Simulation summary

1. LiNbO3-type ZnSnO₃ (R3c), ε_biax = +0.75% in the (112̄0) plane: BEEF-vdW strain energy 0.934 meV atom⁻¹, average of the two in-plane principal stresses (tension taken as positive) 1.914 GPa
2. C12H10Cl2HgN2O4 (P-1), -4.5% biaxial strain in the (001) plane: rVV10 strain energy 4.094 meV atom⁻¹, average of the two in-plane principal stresses (tension taken as positive) -1.403 GPa
3. CuCr₂S₄ (I4₁/amd), ε_biax = -2% in the (001) plane: SevenNet-0 (machine-learned potential) strain energy 5.648 meV atom⁻¹, average of the two in-plane principal stresses (tension taken as positive) -2.702 GPa
4. Ba₃ZrTi₂O₉ (Pmm2), (010) biaxial strain, ε_∥ = +3%, ε_⊥ = 0: rigid-ion Morse (force field) (remark: doubtful) strain energy 26.21 meV atom⁻¹, average of the two in-plane principal stresses (tension taken as positive) 9.259 GPa
5. LaOsAl₄ (Pmma), ε_biax = +1.2% in the (010) plane: BEEF-vdW (remark: doubtful) strain energy 2.735 meV atom⁻¹
6. EuNiSn₃ (I4mm), ε_biax = -1.6% in the (001) plane: PET-OMat-S (machine-learned potential) strain energy 4.361 meV atom⁻¹, average of the two in-plane principal stresses (tension taken as positive) -1.762 GPa
7. Ni3In4Sn (P4mm), +0.75% uniaxial strain along [110]: DFT-r2SCAN strain energy 0.345 meV atom⁻¹, uniaxial normal stress (compression negative) 0.628 GPa
8. Cs₂Rh₂NiS₄ (Cmme), ε_biax = -2.4% in the (001) plane: DFT-r2SCAN strain energy 6.497 meV atom⁻¹, average of the two in-plane principal stresses (tension taken as positive) -1.692 GPa
9. CuAuInAlTe₄ (I4̄), ε_biax = -1.6% in the (110) plane: DFT-r2SCAN strain energy 4.489 meV atom⁻¹, average of the two in-plane principal stresses (tension taken as positive) -1.508 GPa
10. ε1-Cu₃Ge, +1.6% axial strain in the [010] direction: MACE-MPA-0 (machine-learned potential) strain energy 1.013 meV atom⁻¹, uniaxial normal stress (compression negative) 1.521 GPa
11. TaRhNi₄ (F4̄3m), (111) biaxial strain, ε_∥ = +2%, ε_⊥ = 0: PET-OMat-S (machine-learned potential) strain energy 15.71 meV atom⁻¹, average of the two in-plane principal stresses (tension taken as positive) 9.703 GPa
12. Co₅Ga₄Al (P4/mmm), [110] axis strained by +1.5%, remaining dimensions unchanged: DFT-r2SCAN strain energy 2.842 meV atom⁻¹, uniaxial normal stress (compression negative) 5.086 GPa
13. Zr₅WZn₂ (I4/mmm), ε_biax = -2% in the (110) plane: CHGNet 0.3.0 (machine-learned potential) strain energy 3.109 meV atom⁻¹, average of the two in-plane principal stresses (tension taken as positive) -1.115 GPa
14. LuBiC₃N₆ (R3), ε_biax = +2% in the (0001) plane: DFT-r2SCAN strain energy 2.743 meV atom⁻¹, average of the two in-plane principal stresses (tension taken as positive) 1.666 GPa
15. Ga₃AlAs₃Sb (R3m), ε_biax = +2.4% in the (0001) plane: N12 strain energy 11.27 meV atom⁻¹, average of the two in-plane principal stresses (tension taken as positive) 3.183 GPa
16. RhCo₅Ni₄ (P3m1), ε_biax = -2.25% in the (0001) plane: MACE-MPA-0 (machine-learned potential) strain energy 17.03 meV atom⁻¹, average of the two in-plane principal stresses (tension taken as positive) -11.31 GPa
17. Sn4CSi3 (Amm2), +1% biaxial strain in the (001) plane: PET-MAD-S 1.6 (machine-learned potential) strain energy 1.434 meV atom⁻¹, average of the two in-plane principal stresses (tension taken as positive) 0.939 GPa
18. Cu3Au-type PdCu₃, +1% axial strain in the [001] direction: PET-OMAD-S (machine-learned potential) strain energy 0.330 meV atom⁻¹, uniaxial normal stress (compression negative) 0.881 GPa
19. Al₂Se₃ (Pna2₁), +0.8% axial strain in the [100] direction: PET-OMAD-S+D3(BJ) (machine-learned potential) strain energy 0.411 meV atom⁻¹, uniaxial normal stress (compression negative) 0.730 GPa
20. Fe₃CoMnNi (P4mm), ε_biax = +0.8% in the (001) plane: MEAM (force field) strain energy 0.636 meV atom⁻¹, average of the two in-plane principal stresses (tension taken as positive) 1.093 GPa
21. ZrTiPd₂Si₄ (Pm), (001) biaxial strain, ε_∥ = +1.5%, ε_⊥ = 0: PET-OMat-S (machine-learned potential) strain energy 6.905 meV atom⁻¹, average of the two in-plane principal stresses (tension taken as positive) 4.492 GPa
22. α-NbO₂ (I4₁/a), (001) biaxial strain, ε_∥ = +1%, ε_⊥ = 0: DFT-r2SCAN strain energy 3.756 meV atom⁻¹, average of the two in-plane principal stresses (tension taken as positive) 4.953 GPa
23. CaInF₆ (Fm3̄m), ε_biax = -1.5% in the (001) plane: MACE-MPA-0 (machine-learned potential) strain energy 1.550 meV atom⁻¹, average of the two in-plane principal stresses (tension taken as positive) -0.825 GPa
24. In2Si2O7 (Fd-3m), +2% biaxial strain in the (001) plane, other dimensions held: GAM strain energy 11.19 meV atom⁻¹, average of the two in-plane principal stresses (tension taken as positive) 9.420 GPa